Computed values

formula; case; functional; result
Ir(CH₃O)₂F₄ + CH₃OH → Ir(CH₃O)₃F₃ + HF (gas-phase protonolysis); -; ωB97X-D3(BJ); "Ir–O internuclear separation for the new bond in the first-listed product 1.87 Å; MBO(Ir–O) for the new bond in the first product 1.06; Hirshfeld stockholder charge on the first product's iridium atom 0.71 e; new H–F bond length in the second product 0.93 Å; Mayer bond order (MBO) of the newly formed H–F bond in the second product 0.97"
product complex of the gas-phase protolysis Ir(hfac)(CO)2 + HCl → IrCl(CO)2 + Hhfac; "singlet; Hhfac: hexafluoroacetylacetone (enol), hfac: hexafluoroacetylacetonate"; ωB97X-D3(BJ); "Ir-O bond length (bond that breaks during the reaction) 2.12 Å; MBO(Ir–O) for the bond broken during the reaction 0.24; H-Cl bond length (bond that breaks during the reaction) 2.20 Å; MBO(H–Cl) for the bond broken during the reaction 0.15; r(Ir–Cl) for the bond made in the reaction 2.34 Å; iridium-chlorine bond order from Mayer analysis for the bond that the reaction forms 0.66"
the gas-phase oxygen transfer Ir(Me-amd)(CO) + N2O → IrO(Me-amd)(CO) + N2; Me-amd: N,N'-dimethylacetamidinate; ωB97X-D3(BJ); "Ir–O internuclear separation for the new bond in the first-listed product 1.79 Å; MBO(Ir–O) for the new bond in the first product 1.57; Hirshfeld stockholder charge on the first product's iridium atom 0.21 e"